crystal & space group & system & functional & remark & result & expt. \\
\hline
Fe7Al & I4/mmm & +2.4% biaxial strain in the (001) plane & DFT (PBEsol) & - & density of states N(E) averaged over approximately E$_F$ ± 0.2 eV 1.108 states/eV per atom; spin polarisation of the electronic states near the Fermi level -0.01 %; highest spin moment of any atom 2.249 μB; MAE per atom (> 0 for easy axis) -0.023 meV per atom; magneto-crystalline anisotropy energy (MAE) per volume (positive values favour an easy axis) -0.321 MJ/m³; μ$_{orb}$ of the most magnetic element 0.052 μB & - \\
AlBPSb & Pm & ε$_{biax}$ = -3% in the (001) plane & SCAN & - & optical reflectance for 589 nm light 33.36 %; real refractive index (589 nm) 3.655; optical constant k at λ = 589 nm 0.521; real refractive index (193 nm) 1.555; optical constant k at λ = 193 nm 2.845 & - \\
Al$_5$FeHf & P4/mmm & - & r2SCAN meta-GGA & doubtful: the average over energy may be far from the value at the Fermi level itself, and can even change the other way & density of states N(E) averaged over approximately E$_F$ ± 0.2 eV 0.364 states/eV per atom & - \\
GeSi$_2$O$_6$ & C222 & ε$_{biax}$ = -0.8% in the (001) plane & mBJ & - & calculated band gap 7.27 eV & - \\
C$_{18}$H$_{10}$S$_4$ & P$\bar{1}$ & - & HISS & - & electron band mass 0.77 mₑ & - \\
GaAgPdPt & P4mm & - & optB86b-vdW & - & volume per atom 15.3 Å³ per atom & - \\
Sn$_2$CuAg$_2$ & I4mm & - & vdW-DF-C09 & doubtful: it includes the strain energy of another functional's geometry & E$_{form}$ 0.05 eV atom⁻¹ & - \\
barium monoselenide & P6$_3$/mmc & - & HSE06 hybrid DFT & - & compression modulus 37 GPa & BaSe (Fm-3m): bulk modulus = 43 GPa (high-pressure x-ray diffraction) \\
Sc$_5$AsS$_4$ & Immm & - & r2SCAN+SOC & - & volume per atom 18.3 Å³ per atom & - \\
Sc$_2$GeO$_4$ & Fd$\bar{3}$m & at a pressure of 12 GPa & BEEF-vdW & - & calculated band gap 1.83 eV & - \\
VHf$_2$S$_4$Se$_2$ & P3m1 & - & HSE06+D3(BJ) & - & highest spin moment of any atom 1.303 μB & - \\
Ni$_4$Ru$_5$Nb$_3$ & Pmmm & ε$_{biax}$ = -1% in the (100) plane & HISS & - & calculated band gap 0.00 eV & - \\
PdSr$_2$H$_4$ & I4/mmm & in the unit cell of Ca$_2$PdH$_4$ & r2SCAN meta-GGA & - & elastic modulus C$_{33}$ 121.7 GPa; elastic modulus C$_{44}$ 30.42 GPa; isotropic Poisson ratio (VRH) 0.315; polycrystalline longitudinal sound velocity 4.873 km/s; S-wave velocity of the polycrystalline material 2.533 km/s; Θ$_D$ (elastic) 364.4 K & - \\
Cd$_3$S$_2$Te & P6$_3$mc & - & r2SCAN meta-GGA & - & a-axis lattice constant 4.320 Å; c lattice constant 21.16 Å; density 5.136 g cm⁻³; avg. NN distance r$_{NN}$ 2.593 Å & - \\
SnCaCl$_4$ & C2/m & - & rev-vdW-DF2 & - & E$_{form}$ -1.86 eV atom⁻¹ & - \\
Ru$_2$LaSi & Cmcm & at a pressure of 8 GPa & DFT (PBEsol) & - & volume per atom 17.6 Å³ per atom & - \\